Simulation summary

## [Mn(H₂O)₆]³⁺ + C₂H₄O₇P₂⁴⁻ ⇌ [Mn(C₂H₅O₇P₂)(OH)(H₂O)₃]⁻ + 2 H₂O (aq), ligand, in any protonation state: 1-hydroxyethane-1,1-diphosphonate
PBE0-D3(BJ)/SMD//B3LYP-D4 with 12 explicit outer waters results
remark: the same calculation in ωB97M-V/SMD missed its lab check; the method's mean absolute error on like measurements is 3.3 log units
lg K for complex formation at 25 °C: 29.1

## reaction [Bi(NH₃)₂(H₂O)₆]³⁺ + NH₃ ⇌ [Bi(NH₃)₃(H₂O)₅]³⁺ + H₂O in aqueous solution
LC-ωPBE-D3(BJ)/SMD//B3LYP-D4 with no outer waters results
remark: the same calculation in ωB97M-V/SMD missed its lab check; the method's mean absolute error on like measurements is 10.4 log units
lg K for complex formation at 25 °C: 5.1

## the aqueous equilibrium [Zn(H2O)6]²⁺ + C4H13N3 ⇌ [Zn(C4H13N3)(H2O)3]²⁺ + 3 H2O, ligand, in any protonation state: diethylenetriamine
PBE0-D3(BJ)/SMD//B3LYP-D4 with no outer waters results
remark: the same calculation in ωB97M-V/SMD missed its lab check; the method's mean absolute error on like measurements is 10.0 log units
lg K for complex formation at 25 °C: 19.4

## the aqueous equilibrium [Co(C3H4N2)(H2O)5]³⁺ + C3H4N2 ⇌ [Co(C3H4N2)2(H2O)4]³⁺ + H2O, ligand, in any protonation state: pyrazole
LC-ωPBE-D3(BJ)/SMD//B3LYP-D4 with no outer waters results
remark: the same calculation in ωB97M-V/SMD missed its lab check; the method's mean absolute error on like measurements is 10.4 log units
lg K for complex formation at 25 °C: 9.2

## reaction of aqueous [SnCl(H₂O)₃]⁺ with Cl⁻ yielding dissolved [SnCl₂(H₂O)] plus 2 H₂O
r²SCAN-D4/SMD//B3LYP-D4 with no outer waters results
remark: the same calculation in ωB97M-V/SMD missed its lab check; the method's mean absolute error on like measurements is 10.1 log units
lg K for complex formation at 25 °C: 10.7

## aqueous-phase ligand exchange [Ge(H₂O)₄]²⁺ + H₃SiO₄⁻ → [Ge(H₃SiO₄)(H₂O)₃]⁺ + H₂O, ligand, in any protonation state: silicate
r²SCAN-D4/SMD//B3LYP-D4 with no outer waters results
remark: the same calculation in ωB97M-V/SMD missed its lab check; the method's mean absolute error on like measurements is 10.1 log units
lg K for complex formation at 25 °C: 24.3

## aqueous complexation reaction [Ce(H₂O)₈]³⁺ + H₂P₂O₇²⁻ = [Ce(H₂P₂O₇)(H₂O)₇]⁺ + H₂O, ligand, in any protonation state: pyrophosphate
ωB97M-V/SMD//B3LYP-D4 with 12 explicit outer waters results
remark: this method missed its lab check; the method's mean absolute error on like measurements is 2.5 log units
lg K for complex formation at 25 °C: 4.3
standard Gibbs energy of reaction (ΔrG°) at 25 °C: -24.5 kJ mol⁻¹

## reaction [Fe(C₂O₄)(H₂O)₄] + C₂O₄²⁻ ⇌ [Fe(C₂O₄)₂(H₂O)₂]²⁻ + 2 H₂O in aqueous solution, ligand, in any protonation state: oxalate
ωB97M-V/SMD//B3LYP-D4 with 12 explicit outer waters results
remark: this method missed its lab check; the method's mean absolute error on like measurements is 2.5 log units
lg K for complex formation at 25 °C: 3.5
standard Gibbs energy of reaction (ΔrG°) at 25 °C: -20.0 kJ mol⁻¹

## reaction [Cd(H₂O)₇]²⁺ + Br⁻ ⇌ [CdBr(H₂O)₅]⁺ + 2 H₂O in aqueous solution
DLPNO-CCSD(T)/CBS//B3LYP-D4 plus ωB97M-V/SMD solvation with no outer waters results
remark: the same calculation in ωB97M-V/SMD missed its lab check; the method's mean absolute error on like measurements is 9.5 log units
lg K for complex formation at 25 °C: 12.4

## ligand exchange [Hg(H₂O)₆]²⁺ + C₅H₇O₂⁻ ⇄ [Hg(C₅H₇O₂)(H₂O)₃]⁺ + 3 H₂O in aqueous medium, ligand, in any protonation state: acetylacetonate
r²SCAN-D4/SMD//B3LYP-D4 with 12 explicit outer waters results
remark: the same calculation in ωB97M-V/SMD missed its lab check; the method's mean absolute error on like measurements is 2.9 log units
lg K for complex formation at 25 °C: 12.4

## [Mo(H₂O)₆]³⁺(aq) + C₆H₄O₂²⁻(aq) ⇌ [Mo(C₆H₄O₂)(H₂O)₄]⁺(aq) + 2 H₂O, ligand, in any protonation state: catecholate
ωB97M-V/SMD//B3LYP-D4 with no outer waters results
remark: this method missed its lab check; the method's mean absolute error on like measurements is 9.3 log units; a structure keeps a stray imaginary mode
lg K for complex formation at 25 °C: 41.1
standard Gibbs energy of reaction (ΔrG°) at 25 °C: -234.8 kJ mol⁻¹

## aqueous equilibrium [Cd(SO4)(H2O)5] + SO4²⁻ ⇌ [Cd(SO4)2(H2O)4]²⁻ + H2O, ligand, in any protonation state: sulfate
r²SCAN-D4/SMD//B3LYP-D4 with no outer waters results
remark: the same calculation in ωB97M-V/SMD missed its lab check; the method's mean absolute error on like measurements is 10.1 log units
lg K for complex formation at 25 °C: 7.9

## the aqueous equilibrium [Cu(H2O)6]²⁺ + C10H8N2 ⇌ [Cu(C10H8N2)(H2O)4]²⁺ + 2 H2O, ligand, in any protonation state: 2,2′-bipyridine
PBE0-D3(BJ)/SMD//B3LYP-D4 with 12 explicit outer waters results
remark: the same calculation in ωB97M-V/SMD missed its lab check; the method's mean absolute error on like measurements is 3.3 log units
lg K for complex formation at 25 °C: 15.1

## conversion of [Co(H₂O)₆]²⁺ to [Co(C₆H₁₅NO₃)(H₂O)₂]²⁺ in water with uptake of one C₆H₁₅NO₃ and loss of 4 H₂O, ligand, in any protonation state: triethanolamine
LC-ωPBE-D3(BJ)/SMD//B3LYP-D4 with no outer waters results
remark: the same calculation in ωB97M-V/SMD missed its lab check; the method's mean absolute error on like measurements is 10.4 log units
lg K for complex formation at 25 °C: 12.5

## aqueous equilibrium [Cu(C2H3O2)2]⁻ + C2H3O2⁻ ⇌ [Cu(C2H3O2)3]²⁻, ligand, in any protonation state: acetate
r²SCAN-D4/SMD//B3LYP-D4 with no outer waters results
remark: the same calculation in ωB97M-V/SMD missed its lab check; the method's mean absolute error on like measurements is 10.1 log units
lg K for complex formation at 25 °C: -4.4

## [Ce(H₂O)₈]³⁺(aq) + C₅H₇NO₄²⁻(aq) ⇌ [Ce(C₅H₇NO₄)(H₂O)₅]⁺(aq) + 3 H₂O, ligand, in any protonation state: L-glutamate
ωB97M-V/SMD//B3LYP-D4 with 12 explicit outer waters results
remark: this method missed its lab check; the method's mean absolute error on like measurements is 2.5 log units
lg K for complex formation at 25 °C: 8.3
standard Gibbs energy of reaction (ΔrG°) at 25 °C: -47.2 kJ mol⁻¹